Computed values

r²SCAN run on PtRhIn₄ (No. 59), superlattice with 2/2 periodicity finished: average distance from Pt to its 8 nearest neighbors = 2.779 angstrom
r²SCAN run on Y₆PdPtZn₄ (No. 47), superlattice with 2/2 periodicity finished: average distance from Pt to its 8 nearest neighbors = 3.015 angstrom